Within r²SCAN+rVV10, the reaction Cl* + H* → HCl(g) (recombinative desorption) at neighbouring atoms of two dimers in one row (Ge-Cl and Si-H) on otherwise H-covered Ge(001)-2×1 (2.56 nm² cell) (remark: this method missed its lab check on barriers; no saddle was found) is found to have an energy barrier of 2.70 eV.
Within rev-vdW-DF2, the reaction Ti(CH3CH(CH3)O)2* → Ti(CH3CH(CH3)O)(CH3C(CH3)O)* + H* on Si/Ti-terminated C54-TiSi2(131) (axes a < b < c) (remark: this method puts whole depositions too far uphill) is found to have an energy of reaction with all species adsorbed separately of 0.41 eV.
Within RPBE on rescaled rev-vdW-DF2 geometries, subsurface interstitial H under the Mo(111) surface (the most weakly bound atom of an adsorbed layer of 15.5 H atoms/nm² (8 per cell), with the others left on the surface, most stable site up to 2.15 Å deep) (remark: the same calculation in rev-vdW-DF2 missed its lab check on pure metals) is found to have an energy difference ΔE with respect to H at the surface adsorption site of 0.73 eV.
gaseous TiH(iPr)3 (name: hydridotriisopropyltitanium) was studied in binary-encounter-Bethe (BEB) theory on Hartree-Fock orbitals with an ωB97M-V threshold (remark: not checked against measurements), where its peak electron-impact total ionization cross section (TICS) equals 28.6 Å² and its electron energy E_max at peak ionization cross section equals 74 eV.
Within r²SCAN ΔSCF on r²SCAN+rVV10 geometries, a C atom (bonded to H and 2 C; one of 5 alike) of intact adsorbed benzaldehyde on a-HfO₂ with OH coverage of 6.7 nm⁻² (0.84 nm⁻² coverage) (remark: not checked against measurements; one small patch, and a learned potential made the glass; less sure, as electrons probably drifted into a level that the hole pulls down) is found to have a core-level C 1s binding-energy shift (relative to C bonded to H and 2 C in gaseous benzaldehyde, a mean over 5 such atoms) of -0.73 eV and a final-state (screening) part of the C 1s shift (relative to C bonded to H and 2 C in gaseous benzaldehyde, a mean over 5 such atoms) of -1.16 eV.
The Al self-interstitial in alpha-Al₂O₃ (total spin moment of 1 μB in the 0 charge state and 0 μB in the -1 charge state, with a metastable structure in the -1 charge state) was studied in DD-r²SCAN (remark: such values missed their lab check), where its relaxation energy in charge state 0, from the equilibrium geometry of charge state -1 equals 1.72 eV, its dimensionless Huang–Rhys coupling constant S for the defect relaxing in charge state 0 from its charge -1 geometry equals 31, its 1D effective phonon energy ħΩ, charge 0, 0/-1 CCD equals 48 meV, its relaxation energy in charge state -1, from the equilibrium geometry of charge state 0 equals 1.73 eV, its dimensionless Huang–Rhys coupling constant S for the defect relaxing in charge state -1 from its charge 0 geometry equals 29 and its 1D effective phonon energy ħΩ, charge -1, 0/-1 CCD equals 53 meV.
The band of the bend of OH bonded to Ga (mixed with the bend of OH bonded to two Zn; one mode per cell) at the reacting site before the step O-SiH2(NEt2)* + H2O → O-SiH2(OH)* + HNEt2 (earlier: SiH2(NEt2)2 binds at O-H and loses NEt2 as HNEt2) on a-InGaZnO₄ surface at a coverage of 6.9 OH/nm² (cell area 1.2 nm²) was studied in rev-vdW-DF2 (remark: not checked against measurements; one small patch, and a learned potential made the glass), where its out-of-plane IR intensity per cell equals 4.5 km/mol.
Within HSE06-D3(BJ) on r²SCAN+rVV10 geometries, the ZrSSe/PtSe₂ heterobilayer (ZrSSe on top, ordered Se-Zr-S from the bottom) under interlayer sliding from AbC AcB to AbC BaC stacking (anion positions in capital letters, lowest plane first, strained to remove the lattice mismatch) (remark: not checked against measurements) is found to have a shift in the vacuum electrostatic potential step, Δ(V_above − V_below) of -133.0 mV and a 2D ferroelectric polarization (half the magnitude of the out-of-plane dipole change per area on switching) of 0.589 pC/m.
Within ωB97X-D3(BJ), the reactant complex of the gas-phase silylation Cu(iPr-amd) + Si2Cl6 → Cu(SiCl3) + SiCl3N(C(CH3)(NCH(CH3)2))(CH(CH3)2) (singlet; iPr-amd: N,N'-diisopropylacetamidinate) is found to have a Si-N internuclear distance for the bond formed in going from reactants to products of 1.78 angstrom and a silicon-nitrogen bond order from Mayer analysis for the bond that the reaction forms of 0.96.
the reaction Al(iPr-amd)(C2H5)* → Al(iPr-amd)* + C2H5* on Al/Cu-terminated θ-CuAl2(101) (iPr-amd: N,N'-diisopropylacetamidinate) was studied in harmonic transition-state theory on optB88-vdW//rev-vdW-DF2 (remark: the same calculation in rev-vdW-DF2 missed its lab check on barriers), where its lg(k_fwd/s⁻¹) at 200 °C equals 4.1, its lg(k_fwd/s⁻¹) at 300 °C equals 5.7, its lg(k_fwd/s⁻¹) at 400 °C equals 6.9 and its log₁₀(k_−1/s⁻¹), reverse step, per site with θ = 1 for each reacting adsorbate, T = 300 °C equals 8.0.
A Ga atom (with a share of the trapped electrons; neighbours O at 1.85, 1.95 and 2.01 Å; nearest metal In at 2.55 Å; 2.34 Å from the defect) at an O vacancy holding one H (charge -1; as H on metal; the missing O was bonded to 2 In, 1 Ga and 1 Zn; nearest metals In at 1.7 Å, Zn at 2.2 Å, Ga at 2.3 Å, In at 3.1 Å and Ga at 3.4 Å) in amorphous 2:3:1 indium-gallium-zinc oxide was studied in HSE06 on r²SCAN geometries (remark: such values missed their lab check; a learned potential made the glass; it may ionize in a larger cell; metals trap two of the electrons, and in HSE06 such forms are almost never as stable as charge +1), where its nuclear quadrupole coupling constant C_Q of ⁷¹Ga equals -28.0 MHz and its EFG tensor asymmetry equals 0.41.
the gas-phase protolysis TaHCp2(OH)2 + H2O → TaCp2(OH)3 + H2 was studied in transition-state theory with Eckart tunneling on PBE0-D3(BJ)//ωB97X-D3(BJ) (remark: the same calculation in ωB97M-V missed its lab check on rates), where its base-10 logarithm of the limiting high-pressure rate constant k∞ in cm³ molecule⁻¹ s⁻¹ at 100 °C equals -23.7, its base-10 logarithm of the limiting high-pressure rate constant k∞ in cm³ molecule⁻¹ s⁻¹ at 200 °C equals -21.5, its base-10 logarithm of the limiting high-pressure rate constant k∞ in cm³ molecule⁻¹ s⁻¹ at 300 °C equals -20.1 and its base-10 logarithm of the limiting high-pressure rate constant k∞ in cm³ molecule⁻¹ s⁻¹ at 400 °C equals -19.0.
Within DD-PBE0, a-In-Ga-Zn-O (In:Ga:Zn = 5:1:6) containing an Cl_i defect (site where the -1 charge state is a chloride anion, Cl coordinated to three Zn atoms at 2.34, 2.43 and 2.51 Å, EF at the conduction band edge, with respect to 1/2 Cl₂) (remark: a learned potential made the glass; not checked against measurements; one site in one model; includes a lasting rearrangement of the glass) is found to have an energy of formation for charge state -1 of -1.12 eV.
Within harmonic transition-state theory on optB88-vdW//rev-vdW-DF2, the reaction CH₄* → CH₃* + H* on Al/Sc-terminated Al₃Sc(111) precovered with 8.6 CH₃ per nm² (surface cell area 1.16 nm²) (remark: the same calculation in rev-vdW-DF2 missed its lab check on clean surfaces' barriers) is found to have a lg(k_fwd/s⁻¹) at 200 °C of -9.8, a lg(k_fwd/s⁻¹) at 300 °C of -6.3, a lg(k_fwd/s⁻¹) at 400 °C of -3.9, a log₁₀(k_−1/s⁻¹), reverse step, per site with θ = 1 for each reacting adsorbate, T = 300 °C of 3.8 and a log10 of the unblocked reaction probability per gas-surface encounter at 300 °C (no blocking by the layer) of -17.3.
the gas-phase dissociative ionization e⁻ + TiCl3(Me-amd) → TiCl2(Me-amd) + Cl⁺ + 2 e⁻ (Me-amd: N,N'-dimethylacetamidinato) was studied in B2GP-PLYP-D3(BJ)//ωB97X-D3(BJ) (remark: not checked against measurements), where its 0 K thermochemical threshold energy equals 16.43 eV.
A Mn-for-Zn substitution in B4 ZnO (+1 charge state with 4 unpaired e⁻) was studied in r²SCAN, where its Mn–O distance to the 2 nearest O neighbors equals 1.90 angstrom, its Mn–O stretching force constant for the 2 nearest O neighbors equals 6.7 eV/Å², its distance from Mn to each of its 3rd to 4th closest O neighbors equals 1.93 angstrom and its spring constant for stretching between manganese and the 3rd to 4th closest oxygen atoms equals 5.0 eV/Å².
MoO₂Br(a) → MoOBr(a) + O(a) on the Si-terminated (110) face of Mo₅Si₃ was studied in optB88-vdW//rev-vdW-DF2 (remark: the same calculation in rev-vdW-DF2 missed its lab check; the barrier may be far too high, as the top wasn't joined to the reactant; no saddle, as the path falls straight to the products), where its energy of the highest point on the proposed path relative to the adsorbed reactant equals 0.41 eV.
A Hf atom (bonded to 4 O at 1.95 to 2.16 Å and 1 N at 2.04 Å; 0.4 Å into the amorphous HfO2 from the SiO2/HfO2 interface nearest the channel's lower face) in a stack of HfO₂/nitrided-SiO₂ gate stack on Si(001) was studied in r²SCAN ΔSCF on HSE06 geometries (remark: atoms' shifts narrowly missed their lab check; one small model of the interface; a final state kept from drawing electrons into an empty level; the frozen core made Hf's shifts 21% too large in test molecules), where its core-level shift (CLS) of Hf 4f from its mean binding energy at interior sites of the amorphous HfO₂ equals -0.61 eV.
tetragonal (P42/nmc) HfO2 with Al on 12.5% of the cation sites and compensating vacancies on 3.12% of the O sites (clamped to the polar phase's (111) plane at -2% biaxial strain, in its own lowest orientation, one quasi-random Hf28Al4O62 cell) was studied in r²SCAN+rVV10 (remark: this method missed its lab check; a more distorted form of the stress-free polar phase is lower; the tetragonal cell is distorted, and is tetragonal only on average), where its energy relative to the polar o-phase (Pca2_1) film equals -71.4 meV per formula unit.
an atomic O overlayer on stepped Ir(211) (oxygen coverage 5.5 nm⁻²) was studied in r²SCAN+rVV10 on rescaled rev-vdW-DF2 geometries (remark: the same calculation in rev-vdW-DF2 missed its lab check on pure metals), where its mean adsorption energy per O atom, O taken from gaseous H₂O minus H₂, negative if exothermic equals 0.34 eV.
The etch step (*N)2(*NH)Si(OH) + H2O(g) + H2O(g) → (*N)2Si(OH)2···*NH2 + H2O(g) (H2O adding across the Si-N back bond (to *NH), with a second H2O as the proton's relay) on OH/NH-terminated β-Si₃N₄(0001) (6.0 OH/nm², 6.0 NH/nm²) (1.50 nm² surface cell) was studied in r²SCAN+rVV10 (remark: the surface is metastable, as it has a lower form), where its out-of-plane dipole change per cell at the transition state (relative to the surface before reaction, positive outwards) equals 0.47 e Å and its Δμ⊥ per cell (outward positive, post-step minus pre-step surface, any gas product gone) equals 0.38 e Å.
The reaction Ge-O-H* + ZnEt2 → Ge-O-ZnEt* + C2H6 (next cycle's ligand exchange; following O-H* + GeCl4 → O-GeCl3* + HCl and then O-GeCl3* + H2O → O-GeCl2(OH)* + HCl and then O-GeCl2(OH)* + H2O → O-GeCl(OH)2* + HCl and then O-GeCl(OH)2* + H2O → O-Ge(OH)3* + HCl; the grafted Ge is bonded to one O of the surface) on SiO₂(101) (α-cristobalite, 4.9 single silanols/nm²) (1.63 nm² supercell) was studied in r²SCAN+rVV10 (remark: this method missed its lab check on barriers), where its transition-state energy above the adsorbed reactants equals 0.80 eV, its relative energy of the TS (separated reactants = 0) equals -0.02 eV and its overall kinetic barrier (largest E_later − E_earlier over all pairs of states, counting desorption) equals 0.80 eV.
Within PBEsol on r²SCAN+rVV10 geometries, a free-standing (100) film of 6 cation layers cut from polar orthorhombic (Pca21) ZrO2 (polar axis c, 1×2 cell, bare, doped with 2 Sc for Zr and 1 O vacancy per 51 Å² cell, dopants in the middle layers) (remark: not checked against measurements; includes a rearrangement of a face) is found to have a ΔE_sol for host + bixbyite Sc₂O₃ → Sc-doped host + monoclinic ZrO₂ of 0.505 eV per Sc and a magnitude of the doping-induced change in the vacuum-level step of 0.18 eV.
Within LC-ωPBE-D3(BJ)/SMD//B3LYP-D4 with no outer waters, the aqueous conversion of [Fe(C6H9N3O2)(OH)(H2O)3]²⁺ (octahedral, sextet, ligand bound by 1 carboxyl O and 1 ring N, protonated at amine N and ring N) to [Fe(C6H8N3O2)(H2O)3]²⁺ (octahedral, sextet, ligand bound by 1 amine N, 1 carboxyl O and 1 ring N, protonated at ring N) (balanced by liquid water; ligand, in any protonation state: L-histidinate) (remark: not checked against measurements) is found to have a standard free energy change ΔG° at 25 °C of -5.5 kJ/mol.
Within r²SCAN with a full core hole, an O atom (neighbours Ga at 2.04 Å (which has 6 O), In at 2.12 Å (5 O), In at 2.19 Å (6 O), In at 2.26 Å (7 O)) in amorphous oxide of In and Ga in the atomic ratio 2:1 (pristine, quenched model 2, 1 eV broadening, energies calibrated against the measured ZnO peak) (remark: such values missed their lab check; a learned potential made the glass) is found to have an O K-edge absorption threshold (taken at a cross-section of 0.25 Mb) of 532.12 eV, an O K-edge XAS centroid (528–548 eV) of 538.10 eV, a 1st peak energy in O K-XANES (of 3 peaks) of 534.4 eV, an energy position of oxygen K-edge XANES peak 2 of 3 of 538.8 eV and an O K-edge absorption peak energy (3rd of 3 peaks) of 540.7 eV.
An In atom (bonded to 6 O and 1 H; to 6 O without the defect; 2.43 Å from the defect) at interstitial H (charge -1; as H on metal; nearest metals In at 2.0 Å, In at 2.1 Å, In at 2.1 Å, In at 2.4 Å and In at 4.0 Å) in amorphous oxide of In and Ga in the atomic ratio 3:1 was studied in HSE06 on r²SCAN geometries (remark: such values missed their lab check, which had only other elements; a learned potential made the glass; usually not the lowest form at this charge), where its ¹¹⁵In quadrupolar coupling constant C_Q equals -218 MHz.
Interstitial Ag in 1T-HfS2 (P-3m1) was studied in r²SCAN+rVV10 with HSE06 band edges + a hydrogenic model with r²SCAN's band mass (remark: a lower state may be missing; less sure for a partly filled d or f shell), where its E(0/+) - E_VBM equals 1.83 eV and its E_CBM - E(0/+) equals 0.02 eV.
An In atom (bonded to 4 O and 1 H; to 5 O without the defect; 1.93 Å from the defect) at an O vacancy holding two H (charge +2; as one H on metal and a hydroxyl; the missing O was bonded to 2 In and 1 Ga; nearest metals Ga at 1.8 Å, In at 2.0 Å, In at 2.3 Å, In at 3.2 Å and In at 3.5 Å) in amorphous 10:1:1 indium-gallium-zinc oxide was studied in LAK on r²SCAN geometries (remark: such values missed their lab check, which had only other elements; a learned potential made the glass), where its ¹¹⁵In quadrupolar coupling constant C_Q equals 203 MHz.
the gas-phase reaction MoH2Cp2 + Si(NH2)(OSiH3)3 → MoH(NH2)Cp2 + SiH(OSiH3)3 (second reactant: a molecular model of an amino group on oxide; surface modeled: silicon oxynitride) was studied in PW6B95-D3(BJ)//ωB97X-D3(BJ) (remark: not checked against measurements; part of the path wasn't followed, so the barrier may be higher), where its enthalpy barrier at 298 K with respect to the free reactants on the singlet potential energy surface equals 167.9 kJ/mol.
Within r²SCAN+rVV10, a surface Ti atom (bonded to 5 N and H; 0.1 Å below the adsorbate-free surface's top heavy atom) beside the adsorbed product of the step SiH2(NEt2)2 → SiH2(NEt2)* + NEt2* on bare TiN (100) substrate (0.86 nm⁻² coverage) (remark: the program warned about the relaxation's electronic state; the product may have lower forms) is found to have a smallest bond length d(Ti–N) of 2.01 angstrom, a longest Ti–N bond length of 2.28 angstrom and a bonded Ti–H distance of 2.16 angstrom.
Within rev-vdW-DF2, SiH₂I₂(ads) → SiH₂I(ads) + I(ads) on Si-terminated NbSi₂(10-12), N(CH₃)₂-precovered at 3.9 nm⁻² (surface cell area 1.53 nm²) (remark: this method missed its lab check on clean surfaces' barriers; an adsorbed state may be short-lived; it may split as it lands; the layer rearranges into a higher form than its reference, and a lower one may exist; only an estimate, as no saddle converged) is found to have an activation barrier relative to the adsorbed reactant of 0.74 eV.
Within LAK on r²SCAN geometries, Zn₂SnO₄ (P₄₁₂₂) with 6.25% of the Zn sites occupied by Ta (1.5×10²¹ cm⁻³) (periodically repeated neutral dopants, site with 6 O neighbors and point symmetry 1, r2SCAN lattice constants of the pristine host, no SOC) (remark: not checked against measurements; its carriers are neither clearly free nor bound) is found to have a calculated band-centre energy of the second-lowest majority-spin gap-state band, referenced to the VBM of 1.88 eV, a calculated E − EV at the bottom of the second-lowest majority-spin in-gap impurity band of 1.53 eV, a calculated top of the second-lowest majority-spin impurity band in the band gap, measured from the valence-band maximum of 1.97 eV, a filled fraction of the second-lowest in-gap impurity band (majority spin) of 100 %, a share on Ta of the second-lowest majority-spin impurity band in the gap of 9 % and a weight of the second-lowest majority-spin in-gap impurity band on the atoms neighboring Ta of 33 %.